Calculated properties

CsCl-type AlRu, +2.4% strain along the [001] axis, no transverse cell relaxation; r²SCAN; average DOS within approximately ±0.2 eV of the Fermi level: 0.794 states/eV per atom; Fermi-surface average of vF: 5.536 10⁵ m/s
AlMg4Sb [R-3m, #166], lattice fixed to that of Mg4InSb; r²SCAN (remark: doubtful); average DOS within approximately ±0.2 eV of the Fermi level: 0.190 states/eV per atom